| Formula | Space group | System | Method | Result |
|---|---|---|---|---|
| Ba1 Co1 O8 Te2 (100) surface | C2/m | 8.4 Å slab | HLE16 | magnetization M 0.25 μB per atom |
| Al2 Ga2 P3 Sb1 | P3m1 | neutral missing antimony atom, 32-atom supercell | HSE06 | calculated E_LUMO − E_HOMO 0.000 eV |